Compound & Symmetry & System & Functional & Remark & Result \\
\hline
hexagonal SrScSi$_4$N$_7$ & No. 186 & neutral strontium vacancy ($\mathrm{V_{Sr}}$), Sr-rich limit & DFT (r2SCAN) & - & formation energy without structural relaxation 7.97 eV; change in total magnetic moment 0.0 μB \\
orthorhombic YGaS$_3$ & No. 40 & magnesium substitutional on yttrium ($\mathrm{Mg_{Y}}$) & DD-RSH-CAM & further charges may be stable & trap level E$_t$ − E$_v$ (+1/-1) 0.93 eV; trap depth E$_c$ − E$_t$ (+1/-1) 2.63 eV \\
MnNbF6 & P-1 & (110) surface, ending in F over 2 F, from the bulk band edges & r2SCAN+U & - & ionization energy 5.12 eV \\
cubic K$_2$SiF$_6$ & No. 225 & (110) surface plane, terminated by 2 F, with K$_2$SiF$_2$ beneath & DFT (r2SCAN) & - & shift of the outer F atoms toward the vacuum, relative to the slab midplane -0.12 Å \\
monoclinic Ge$_2$SiS$_4$ & No. 14 & (010) surface plane, S-terminated, with 2 S beneath & r2SCAN+rVV10 & - & azimuthally averaged tensile surface stress 0.1 N/m \\
4H-SiC & P63mc & Be on Si's site next to Sc on Si's site & hybrid DFT (HSE06) & Be_Si–Sc_Si can rearrange into a lower defect & trap level E$_t$ − E$_v$ (0/-1) 0.42 eV; trap depth E$_c$ − E$_t$ (0/-1) 2.72 eV; trap level E$_t$ − E$_v$ (-1/-2) 1.28 eV; trap depth E$_c$ − E$_t$ (-1/-2) 1.86 eV; trap level E$_t$ − E$_v$ (-2/-3) 2.04 eV; trap depth E$_c$ − E$_t$ (-2/-3) 1.10 eV \\
rutile TiO2 & P42/mnm & Nb on Ti's site next to a vacancy of Ti & hybrid DFT (HSE06) & sensitive to the host's soft mode; the host may rearrange around Nb_Ti–v_Ti(0) & metastable trap level E$_t$ − E$_v$ (0/-1) 1.25 eV; metastable trap depth E$_c$ − E$_t$ (0/-1) 2.13 eV \\
tetragonal AgHg$_2$AlSe$_4$ & No. 121 & (001) surface plane, terminated by a half-occupied layer of Hg, with 2 Se beneath, from the bulk band edges & hybrid DFT (HSE06) & - & CBM depth below vacuum 4.85 eV \\
bixbyite In2O3 & Ia-3 & C on O's site next to Ge on In's site & DFT (r2SCAN) & the host may rearrange around C_O–Ge_In(+5); C_O–Ge_In(+5) may not be converged & metastable trap level E$_t$ − E$_v$ (+6/+5) -0.23 eV; metastable trap level E$_t$ − E$_v$ (+5/+4) 0.82 eV \\
orthorhombic Mn$_3$B$_4$ & No. 71 & (001) surface plane, Mn-terminated, with B beneath & DFT (r2SCAN) & - & azimuthally averaged tensile surface stress 0.3 N/m \\
monoclinic PdAu$_2$F$_8$ & No. 14 & - & DFT (r2SCAN) & - & minimum Au–F interatomic distance 1.91 Å; minimum Pd–F interatomic distance 2.15 Å \\
cubic ScNi$_4$Sn & No. 216 & (111) surface plane, terminated by a half-occupied layer of Sn, with Ni beneath and, on the other side, terminated by a half-occupied layer of Sn, with 3 Ni beneath & DFT (r2SCAN) & - & average surface formation energy 1.79 J m⁻²; mean surface stress (f$_{xx}$ + f$_{yy}$)/2 (tension positive) 1.7 N/m \\
Tb3MnB7 & Cmcm & (001) surface, ending in Tb over B and, on the other side, ending in B over B and TbMnB & DFT (r2SCAN) & - & average surface formation energy 2.31 J m⁻²; mean surface stress (f$_{xx}$ + f$_{yy}$)/2 (tension positive) 2.0 N/m \\
monoclinic KCu$_4$AsS$_4$ & No. 4 & sulfur vacancy ($\mathrm{V_{S}}$), Wyckoff position 2a (0.34, 0.44, 0.95) & r2SCAN with HSE06 band edges & further charges may be stable & zero-phonon line for electron capture in charge state +1 1.39 eV; structural relaxation energy after a defect of charge +1 captures an electron 0.26 eV; average phonon energy ⟨ħω⟩ for electron trapping at a defect of charge +1 19 meV; lower bound on the electron–phonon coupling strength (Huang–Rhys S) for electron capture at defect charge +1 13.9; classical electron capture barrier ΔE$_b$ (initial charge +1) 1.22 eV; luminescence band maximum for radiative capture of an electron by the defect with charge +1 1.13 eV \\
hexagonal CaAgBi & No. 186 & tellurium substitutional on bismuth ($\mathrm{Te_{Bi}}$) & r2SCAN+rVV10 with HSE06 band edges & - & trap level E$_t$ − E$_v$ (+1/0) 0.12 eV; trap depth E$_c$ − E$_t$ (+1/0) 0.00 eV \\
LiGaSi$_2$O$_6$ clinopyroxene & No. 15 & lithium-on-gallium antisite ($\mathrm{Li_{Ga}}$) & hybrid DFT (HSE06) & The perfect crystal gains by a distortion that a defect or a carrier set off in another calculation, so it is probably unstable at 0 K, and these numbers are for the undistorted form & trap level E$_t$ − E$_v$ (+1/0) 0.36 eV; trap depth E$_c$ − E$_t$ (+1/0) 6.16 eV; trap level E$_t$ − E$_v$ (0/-1) 0.80 eV; trap depth E$_c$ − E$_t$ (0/-1) 5.72 eV; trap level E$_t$ − E$_v$ (-1/-2) 1.82 eV; trap depth E$_c$ − E$_t$ (-1/-2) 4.70 eV \\
tetragonal BaYFe$_2$O$_5$ & No. 123 & - & r2SCAN+U & - & distance to the convex hull 36 meV atom⁻¹; density ρ 6.02 g/cm³ \\
trigonal RbK2TbV2O8(01-11) & P-3m1 & half a plane of Rb termination above KO, from the bulk band edges & DFT (r2SCAN) & 4f levels left out & CBM depth below vacuum 1.42 eV \\
monoclinic Sr2PtSbO6(1 0 0) surface & C2/m, #12 & Sr termination above O & DFT (r2SCAN) & The ionisation energy lies outside the usual range, so it may be wrong & shift of the outer Sr atoms toward the vacuum, relative to the slab midplane -0.42 Å \\
Nb2Se3 & P21/m & (10-1) surface, ending in Se over Se and Se & DFT (r2SCAN) & - & vacuum work function 4.80 eV \\
trigonal Sc$_2$CF$_2$ & No. 164 & carbon self-interstitial ($\mathrm{C_{i}}$) & hybrid DFT (HSE06) & - & trap level E$_t$ − E$_v$ (+1/0) 1.13 eV; trap depth E$_c$ − E$_t$ (+1/0) 0.72 eV; trap level E$_t$ − E$_v$ (0/-1) 1.48 eV; trap depth E$_c$ − E$_t$ (0/-1) 0.37 eV; trap level E$_t$ − E$_v$ (-1/-2) 1.64 eV; trap depth E$_c$ − E$_t$ (-1/-2) 0.22 eV \\
tetragonal BiF$_5$ & No. 87 & - & r2SCAN+rVV10 & - & minimum Bi–F interatomic distance 1.97 Å \\
orthorhombic YAgSe$_2$ & No. 19 & (010) surface plane, Se-terminated, with Se and YAg beneath, from the bulk band edges & DFT (r2SCAN) & - & CBM depth below vacuum 4.41 eV \\
fischesserite Ag$_3$AuSe$_2$ & - & manganese substitutional on silver ($\mathrm{Mn_{Ag}}$) & r2SCAN with HSE06 band edges & further charges may be stable & number of unpaired electrons in the +1 charge state 5 \\
V3B2 & P4/mbm & dilute Si solute & DFT (r2SCAN) & it replaces B & solution enthalpy at the solid solubility limit 1.38 eV; solute-induced volume change 8.3 Å³ per solute atom \\
orthorhombic CaZrO$_3$ & No. 62 & (010) surface plane, O-terminated, with Zr beneath, from the bulk band edges & DFT (r2SCAN) & - & CBM depth below vacuum 1.74 eV \\
monoclinic SrSi$_7$N$_{10}$ & No. 7 & nitrogen vacancy ($\mathrm{V_{N}}$), Wyckoff position 2a (0.63, 0.13, 0.3) & r2SCAN with HSE06 band edges & further charges may be stable & zero-phonon line for hole capture in charge state 0 2.97 eV; lattice reorganization energy λ (h⁺ capture, initial q = 0) 1.07 eV; avg. phonon energy (h⁺ capture at q = 0) 72 meV; lower bound to the Huang-Rhys S factor for hole capture at a centre in charge state 0 14.9; classical barrier for nonradiative hole capture in charge state 0 0.84 eV; free-to-bound emission peak (radiative hole capture, initial q = 0) 1.90 eV \\
Al2GeO4F2 & Pnma & Al on Ge's site & r2SCAN with HSE06 band edges & further charges may be stable & zero-phonon line for electron capture in charge state 0 4.17 eV; structural relaxation energy after a defect of charge 0 captures an electron 1.59 eV; average phonon energy ⟨ħω⟩ for electron trapping at a defect of charge 0 71 meV; lower bound on the electron–phonon coupling strength (Huang–Rhys S) for electron capture at defect charge 0 22.3; classical electron capture barrier ΔE$_b$ (initial charge 0) 1.06 eV; luminescence band maximum for radiative capture of an electron by the defect with charge 0 2.59 eV \\
cubic Y$_2$O$_3$ & No. 206 & gallium hopping between interstitial positions, bixbyite, q=+1 & hybrid DFT (HSE06) & - & energy barrier for three-dimensional migration 0.50 eV \\
tetragonal Cu$_2$BeGeTe$_4$ & No. 82 & (103) surface plane, Te-terminated, with Cu, Te and Ge beneath, from the bulk band edges & hybrid DFT (HSE06) & - & CBM depth below vacuum 4.63 eV \\
monoclinic Ga$_2$TeS$_2$ & No. 9 & fluorine substitutional on sulfur ($\mathrm{F_{S}}$), Wyckoff position 4a (0.19, 0.09, 0.61) & r2SCAN+rVV10 with HSE06 band edges & - & emission bandwidth at 300 K for hole capture by a center of charge -1 0.44 eV \\
hexagonal ZrFe$_6$Ge$_6$ & No. 191 & (0001) surface plane, terminated by a half-occupied layer of Ge, with Ge beneath & DFT (r2SCAN) & - & surface energy 1.42 J m⁻² \\